## In2PdPtTi2 (P-6m2, no. 187), zinc substituting for indium (next to 3 Pd, 2 Pt and 6 Ti), substitution level 1/12
DFT (PBEsol) results
substitution energy E_sub: -0.01 eV